First-principles data

Calculations on Ba1 N3 Na1 U1 (space group C2/c, #15) with r2SCAN yield a number of 5p electrons per barium atom in filled states of 5.9, an occupied Ba 5p band center relative to the valence band maximum of -12.77 eV, a number of 6d electrons per uranium atom in filled states of 2.3, an occupied U 6d band center relative to the valence band maximum of -3.17 eV, a number of 5f electrons per uranium atom in filled states of 2.7 and an occupied U 5f band center relative to the valence band maximum of -1.63 eV.

Calculations on the Pd-Pt-Zn compound Pd<sub>2</sub>PtZn<sub>8</sub> (space group No. 12) with r2SCAN yield a number of 4d electrons per palladium atom in filled states of 9.6, a normalized first moment of the occupied Pd 4d projected density of states about E<sub>F</sub> of -3.43 eV, a number of 5d electrons per platinum atom in filled states of 9.4, a normalized first moment of the occupied Pt 5d projected density of states about E<sub>F</sub> of -3.63 eV, a number of 3d electrons per zinc atom in filled states of 10 and a normalized first moment of the occupied Zn 3d projected density of states about E<sub>F</sub> of -7.75 eV.

With r2SCAN+rVV10, we obtain for C<sub>15</sub>H<sub>15</sub>F<sub>2</sub>NO<sub>3</sub> (space group No. 2) a number of 2p electrons per carbon atom in filled states of 2.7, an occupied C 2p band center relative to the valence band maximum of -5.41 eV, a number of 1s electrons per hydrogen atom in filled states of 0.7, an occupied H 1s band center relative to the valence band maximum of -5.63 eV, a number of 2p electrons per oxygen atom in filled states of 4.4 and an occupied O 2p band center relative to the valence band maximum of -4.05 eV.

With r2SCAN+rVV10, we obtain for C7H11ClCuN2O (space group P-1) a number of 2p electrons per carbon atom in filled states of 2.8, an occupied C 2p band center relative to the valence band maximum of -5.23 eV, a number of 2p electrons per oxygen atom in filled states of 4.9, an occupied O 2p band center relative to the valence band maximum of -3.60 eV, a number of 3p electrons per chlorine atom in filled states of 5.6 and an occupied Cl 3p band center relative to the valence band maximum of -1.70 eV.

With r2SCAN, we obtain for the vanadium platinum germanide V<sub>2</sub>PtGe (space group No. 123) a number of 4p electrons per germanium atom in filled states of 3.1 and a normalized first moment of the occupied Ge 4p projected density of states about E<sub>F</sub> of -4.31 eV.

Calculations on the Sr-Pt-Ga compound Sr<sub>3</sub>PtGa<sub>3</sub> (space group No. 12) with r2SCAN yield a number of 5d electrons per platinum atom in filled states of 9.2, a normalized first moment of the occupied Pt 5d projected density of states about E<sub>F</sub> of -3.33 eV, a number of 4s electrons per gallium atom in filled states of 1.5, a normalized first moment of the occupied Ga 4s projected density of states about E<sub>F</sub> of -5.99 eV, a number of 4p electrons per gallium atom in filled states of 2.7 and a normalized first moment of the occupied Ga 4p projected density of states about E<sub>F</sub> of -1.83 eV.

Calculations on the Mg-Ag-Sn compound MgAg<sub>3</sub>Sn<sub>2</sub> (space group No. 63) with r2SCAN yield a number of 4d electrons per silver atom in filled states of 9.8, a normalized first moment of the occupied Ag 4d projected density of states about E<sub>F</sub> of -5.27 eV, a number of 5s electrons per tin atom in filled states of 1.7, a normalized first moment of the occupied Sn 5s projected density of states about E<sub>F</sub> of -7.18 eV, a number of 5p electrons per tin atom in filled states of 3.0 and a normalized first moment of the occupied Sn 5p projected density of states about E<sub>F</sub> of -3.13 eV.

With r2SCAN, we obtain for the Rh-Pt-Al compound Rh<sub>2</sub>PtAl (space group No. 65) a number of 4d electrons per rhodium atom in filled states of 8.3, a normalized first moment of the occupied Rh 4d projected density of states about E<sub>F</sub> of -2.70 eV, a number of 5d electrons per platinum atom in filled states of 8.8, a normalized first moment of the occupied Pt 5d projected density of states about E<sub>F</sub> of -3.95 eV, a number of 3p electrons per aluminum atom in filled states of 2.1 and a normalized first moment of the occupied Al 3p projected density of states about E<sub>F</sub> of -4.23 eV.

Calculations on the Au-Bi compound AuBi (space group No. 63) with r2SCAN yield a number of 5d electrons per gold atom in filled states of 9.7, a normalized first moment of the occupied Au 5d projected density of states about E<sub>F</sub> of -4.67 eV, a number of 6s electrons per bismuth atom in filled states of 2.0, a normalized first moment of the occupied Bi 6s projected density of states about E<sub>F</sub> of -10.98 eV, a number of 6p electrons per bismuth atom in filled states of 3.2 and a normalized first moment of the occupied Bi 6p projected density of states about E<sub>F</sub> of -3.30 eV.

With r2SCAN, we obtain for the strontium calcium tin nitride SrCa<sub>6</sub>Sn<sub>3</sub>N<sub>2</sub> (space group No. 65) a number of 5s electrons per tin atom in filled states of 1.7, a normalized first moment of the occupied Sn 5s projected density of states about E<sub>F</sub> of -7.18 eV, a number of 5p electrons per tin atom in filled states of 3.9, a normalized first moment of the occupied Sn 5p projected density of states about E<sub>F</sub> of -1.84 eV, a number of 2p electrons per nitrogen atom in filled states of 4.9 and a normalized first moment of the occupied N 2p projected density of states about E<sub>F</sub> of -2.13 eV.

Calculations on the La-Rh-Ir-Ga compound La<sub>2</sub>RhIr<sub>3</sub>Ga<sub>4</sub> (space group No. 115) with r2SCAN yield a number of 5d electrons per iridium atom in filled states of 8.1, a normalized first moment of the occupied Ir 5d projected density of states about E<sub>F</sub> of -2.60 eV, a number of 4s electrons per gallium atom in filled states of 1.1, a normalized first moment of the occupied Ga 4s projected density of states about E<sub>F</sub> of -6.99 eV, a number of 4p electrons per gallium atom in filled states of 2.0 and a normalized first moment of the occupied Ga 4p projected density of states about E<sub>F</sub> of -3.31 eV.

Calculations on the Y-Ga compound YGa<sub>3</sub> (space group No. 166) with r2SCAN yield a number of 4d electrons per yttrium atom in filled states of 2.3, a normalized first moment of the occupied Y 4d projected density of states about E<sub>F</sub> of -2.50 eV, a number of 4s electrons per gallium atom in filled states of 1.1, a normalized first moment of the occupied Ga 4s projected density of states about E<sub>F</sub> of -6.19 eV, a number of 4p electrons per gallium atom in filled states of 2.0 and a normalized first moment of the occupied Ga 4p projected density of states about E<sub>F</sub> of -3.41 eV.

With r2SCAN+rVV10, we obtain for CsSb<sub>2</sub>Cl<sub>7</sub> (space group No. 2) a number of 5p electrons per cesium atom in filled states of 6.0, an occupied Cs 5p band center relative to the valence band maximum of -6.30 eV, a number of 5s electrons per antimony atom in filled states of 1.9, an occupied Sb 5s band center relative to the valence band maximum of -6.97 eV, a number of 5p electrons per antimony atom in filled states of 2.0 and a number of 3p electrons per chlorine atom in filled states of 5.5.

Calculations on the rubidium sodium yttrium chloride RbNa<sub>2</sub>YCl<sub>6</sub> (space group No. 146) with r2SCAN+rVV10 yield a number of 4p electrons per rubidium atom in filled states of 6.0, an occupied Rb 4p band center relative to the valence band maximum of -8.17 eV, a number of 4d electrons per yttrium atom in filled states of 1.6, a number of 3p electrons per chlorine atom in filled states of 5.6 and an occupied Cl 3p band center relative to the valence band maximum of -0.95 eV.

With r2SCAN, we obtain for the cerium rhodium silicide CeRh<sub>6</sub>Si<sub>4</sub> (space group No. 187) a number of 5d electrons per cerium atom in filled states of 2.4, a normalized first moment of the occupied Ce 5d projected density of states about E<sub>F</sub> of -3.18 eV, a number of 4f electrons per cerium atom in filled states of 1.1, a normalized first moment of the occupied Ce 4f projected density of states about E<sub>F</sub> of -1.01 eV, a number of 4d electrons per rhodium atom in filled states of 8.4 and a normalized first moment of the occupied Rh 4d projected density of states about E<sub>F</sub> of -3.14 eV.

Calculations on V14Cr (space group P42/mnm) with r2SCAN yield a number of 3d electrons per vanadium atom in filled states of 4.0, a normalized first moment of the occupied V 3d projected density of states about E<sub>F</sub> of -1.47 eV, a number of 3d electrons per chromium atom in filled states of 5.2 and a normalized first moment of the occupied Cr 3d projected density of states about E<sub>F</sub> of -1.76 eV.